Calculations on HgMg<sub>2</sub>Zn<sub>2</sub>SeTe<sub>4</sub> (Cm) with GGA-PBEsol (remark: doubtful: the gap is so narrow that the bands may be inverted) yield a directionally averaged hole effective mass (harmonic mean) of 0.154 m_0.
With HSE, we obtain for the (11-20) surface of In5As2Sb3 (R-3m) (6.1 Å film) a mean density of states in a window of roughly ±0.2 eV centred on E<sub>F</sub> of 0.418 states/eV per atom.
With GGA-PBEsol, we obtain for the point defect Sn<sub>Ta</sub> in TaNbNi<sub>2</sub>Al<sub>4</sub> (Cm) (substitution level 1/4) a mean density of states in a window of roughly ±0.4 eV centred on E<sub>F</sub> of 0.628 states/eV per atom.
Calculations on the (110) surface of Hf2RuRh (Fm-3m) (9.1 Å film) with BEEF-vdW (remark: doubtful: it includes the strain energy of another functional's geometry) yield a surface energy per unit area of 1.8 J/m2.
With GGA-PBEsol, we obtain for a Ti<sub>4</sub>AlSiN<sub>2</sub>(11-20) slab (P-6m2) (t<sub>film</sub> = 5.9 Å) a WF of 3.5 eV.
Calculations on W<sub>4</sub>ZrTiMo<sub>2</sub>S<sub>16</sub> (Amm2) with LDA yield a mean density of states in a window of roughly ±0.4 eV centred on E<sub>F</sub> of 0.286 states/eV per atom.
With PBEsol+SOC, we obtain for ErCu2Si2 (I4/mmm) a total magnetic moment per atom of 0.5 μB per atom.
With r²SCAN, we obtain for the point defect V<sub>Pt</sub> (q = 0) (site 2 of 6) in W<sub>3</sub>Pt<sub>11</sub> (Pm) (supercell of 28 atoms, under platinum-rich conditions) a ΔE<sub>f</sub> of 1.6 eV.